{"formula": "TaNiAu", "sg": "Imm2", "xc": "DFT-r2SCAN", "mean interband ε2 from 800 to 2500 nm": 20}
{"formula": "Y2Pd3GaSi4 (yttrium palladium gallium silicide)", "sg": "P-4m2", "xc": "DFT-r2SCAN", "mean interband ε2 from 800 to 2500 nm": 24}